DFT results

## SnWSe4 (space group Pmn2_1)
rev-vdW-DF2 results
distance from tin to the furthest atom in its first coordination sphere: 2.900 Å

## SnPbO2 (space group Pma2), biaxial ε∥ = +2%, (001) plane
rev-vdW-DF2 results
distance from tin to the furthest atom in its first coordination sphere: 2.452 Å
εzz (z normal to the (001) plane): -0.789 %

## Ni3Sn3Sb (space group Cm), +1.5% biaxial strain in the (100) plane
DFT (PBE) results
distance from tin to the furthest atom in its first coordination sphere: 3.034 Å
εzz (z normal to the (100) plane): -1.457 %

## SnHfPb2O6 (space group Pmm2)
DFT (PBEsol) results
distance from tin to the furthest atom in its first coordination sphere: 2.139 Å

## SnSi11 (space group Cm), under an applied pressure of 8 GPa
DFT (r2SCAN) results
distance from tin to the furthest atom in its first coordination sphere: 2.497 Å
volume change: -8.313 %

## SnCd3Pt3Sb (space group Pm), biaxial ε∥ = -2%, (100) plane
DFT (PBE) results
distance from tin to the furthest atom in its first coordination sphere: 2.750 Å
εzz (z normal to the (100) plane): 2.444 %

## SnWO5 (space group Pmn21), at 3 GPa
DFT (r2SCAN) results
distance from tin to the furthest atom in its first coordination sphere: 2.061 Å
volume change: -1.619 %

## ordered Sn0.5Ge0.5O (space group Cmc2_1), under an applied pressure of 4.5 GPa
rev-vdW-DF2 results
distance from tin to the furthest atom in its first coordination sphere: 2.410 Å
volume change: -10.59 %

## Sn2FeMn5 (space group Amm2), under an applied pressure of 15 GPa
DFT (PBEsol) results
distance from tin to the furthest atom in its first coordination sphere: 2.642 Å
volume change: -6.860 %

## SnWS4 (space group Imma)
DFT (r2SCAN) results
distance from tin to the furthest atom in its first coordination sphere: 2.638 Å

## SnSi2O6 (space group C2), under uniaxial strain of -1.5% in the [100] direction
DFT (PBE) results
distance from tin to the furthest atom in its first coordination sphere: 1.953 Å
mean lateral strain ε_lat: 0.375 %

## ordered Sn0.5Si0.5O2 (space group P2), under an applied pressure of 1.5 GPa
DFT (PBEsol) results
distance from tin to the furthest atom in its first coordination sphere: 2.268 Å
volume change: -4.147 %

## SnSi3CGe3 (space group Pmm2), biaxial ε∥ = -2.4%, (001) plane
DFT (r2SCAN) results
distance from tin to the furthest atom in its first coordination sphere: 2.561 Å
εzz (z normal to the (001) plane): 1.710 %

## ordered Sn0.5Ge0.5Te (space group C2/m), biaxial ε∥ = +1.5%, (100) plane
DFT (r2SCAN) results
distance from tin to the furthest atom in its first coordination sphere: 3.335 Å
εzz (z normal to the (100) plane): -1.187 %

## ordered Sn0.75Si0.25O2 (space group Cmmm), under an applied pressure of 5 GPa
DFT (PBE) results
distance from tin to the furthest atom in its first coordination sphere: 2.094 Å
volume change: -2.434 %

## ordered Sn0.25Ge0.125Si0.625 (space group Cm), under uniaxial strain of +0.8% in the [001] direction
DFT (PBEsol) results
distance from tin to the furthest atom in its first coordination sphere: 2.694 Å
mean lateral strain ε_lat: -0.234 %

## Sn3GeSi2N8 (space group Pm), biaxial ε∥ = +0.75%, (001) plane
DFT (PBE) results
distance from tin to the furthest atom in its first coordination sphere: 2.095 Å
εzz (z normal to the (001) plane): -0.610 %

## SnSi2CGe2 (space group Imm2)
DFT (PBE) results
distance from tin to the furthest atom in its first coordination sphere: 2.301 Å

## Sn2Ag3Co3 (space group Pmm2), biaxial ε∥ = +1%, (100) plane
DFT (PBE) results
distance from tin to the furthest atom in its first coordination sphere: 3.145 Å
εzz (z normal to the (100) plane): -0.976 %

## Pb2TiSnO6 (space group Pmm2), at 2 GPa
DFT (PBEsol) results
distance from tin to the furthest atom in its first coordination sphere: 2.114 Å
volume change: -1.603 %

## tin (space group Imma)
DFT (PBEsol) results
distance from tin to the furthest atom in its first coordination sphere: 3.498 Å

## ordered SnS1.5Se0.5 (space group Cm), biaxial ε∥ = +1.2%, (100) plane
PBE+D3(BJ) results
distance from tin to the furthest atom in its first coordination sphere: 2.718 Å
εzz (z normal to the (100) plane): -1.056 %

## Hf2SnGeO8 (space group Immm), at 10 GPa
DFT (PBEsol) results
distance from tin to the furthest atom in its first coordination sphere: 2.079 Å
volume change: -4.213 %

## ordered Sn0.5Ge0.5O2 (space group Cmmm)
DFT (PBEsol) results
distance from tin to the furthest atom in its first coordination sphere: 2.076 Å